Computed values

ordered AcBr2.5Cl0.5 [Amm2] was studied in r2SCAN+rVV10, where its E_f equals -2.45 eV per atom.